r2SCAN meta-GGA run on Ag-Au-Zn compound Ag9Au2Zn (P4/mmm) finished: permittivity at 633 nm (ε1) = -18, permittivity at 633 nm (ε2) = 2.4
r2SCAN meta-GGA run on palladium copper telluride Pd6CuTe (C2/m) finished: permittivity at 633 nm (ε1) = -9.9, permittivity at 633 nm (ε2) = 21